Computed values

compound & system & functional & remark & result \\
\hline
α-cristobalite SiO$_2$(101) with a single-silanol density of 4.9 nm⁻² & band of the Si-O stretch of OH bonded to Ru and Si (one mode per cell) at the reacting site after the step O-H* + Ru(EtCp)(dmpd) → O-Ru(EtCp)* + Hdmpd (dmpd = 2,4-dimethylpentadienyl), cell area 1.6 nm² & r²SCAN+rVV10 & the product may have lower forms & mean length of the stretching bonds 1.660 Å; Cartesian force constant between the bond's two atoms (along the bond) 21.0 eV/Å²; share of the named motion in the band 66 % \\
β-Si$_3$N$_4$(0001) functionalized with NH$_2$ at 6.0/nm² and NH at 6.0/nm² & band of the less bonded N-H stretch of hydrogen-bonded NH2 bonded to Hf and Si (one mode per cell) at the reacting site before the step N-HfCl2(NH2)* + NH3 → N-HfCl(NH2)2* + HCl (earlier: HfCl4 binds at N-H and loses Cl as HCl, then NH3 replaces the grafted group's Cl with NH2, releasing HCl), cell area 1.5 nm² & rev-vdW-DF2 & - & mean length of the stretching bonds 1.024 Å \\